DFT results

compound	space group	system	functional	remark	result	measured
Ca₄HfZr₃S₁₂	Pm	-	PBEsol	-	effective mass of electrons 0.50 m0	-
CoCu	Amm2	-	PBEsol	-	net magnetization 0.78 μ_B/atom	-
hexagonal diamond elemental silicon	-	(112̄0) in-plane biaxial strain of -2.4%	HSE06	-	calculated minimum direct energy gap 1.402 eV	unstrained Si (phase not stated): smallest direct gap = 3.4 eV (4.2 K, at the Γ point)
Ga₂Te₅ (digallium pentatelluride)	Cmc2₁	-	HSE06+D3	-	a 4.150 Å; unit cell dimension b 16.18 Å; cell length c 13.63 Å; mass per unit volume 5.642 g/cc; mean nearest-neighbor separation 2.659 Å; shortest bond length from Ga to its first coordination sphere 2.567 Å	Ga2Te5 (tetragonal, I4/m): density = 5.85 g/cm³ (single crystal, directly measured density)
NbPtS2Se2	Pm	at 3 GPa	r²SCAN+D3(BJ)	-	cell volume per atom 19.2 A^3/atom	-
ScBiS₃	R3c	(0001) in-plane biaxial strain of -1%	r²SCAN+rVV10	-	calculated bandgap 1.83 eV	-
LaCuGe	P6̄m2	(0001) in-plane biaxial strain of +0.75%	r2SCAN	-	calculated bandgap 0.00 eV	-
Pd₃Ni₄	Immm	-	PBEsol	-	mass per unit volume 10.68 g/cc; mean nearest-neighbor separation 2.548 Å; a 2.643 Å; unit cell dimension b 3.541 Å; cell length c 18.41 Å; avg. NN distance at the Ni site (12 neighbors) 2.589 Å	-
WMn2AlB4	Pmmm	-	PBEsol	-	cell volume per atom 9.0 A^3/atom	-
BaLaNSe	Pca2₁	-	PBEsol	-	formation energy per atom -1.60 eV per atom	-
Pb₂CdBr₆	P3̄1m	-	LDA	-	hole conductivity effective mass (directional harmonic mean) 0.645 m0	-
Ca2CrAs3	P-1	-	GAM	doubtful: it relaxed to a cell whose proportions differ from the given one's by over 8%	density of states within about 0.4 eV of the Fermi energy 0.535 states/eV per atom	-